PdP2O6 [Pmna, No. 53] | WC | calculated band gap 1.75 eV